First-principles data

- tetragonal Ag2MgSnTe4 (I-4, #82): r2SCAN+rVV10 formation energy -0.35 eV per atom
- cubic magnesium nitride (Mg3N2) (Ia-3, #206): DFT-r2SCAN formation energy -0.92 eV per atom [measured: formation enthalpy -461.8 kJ/mol (298 K)]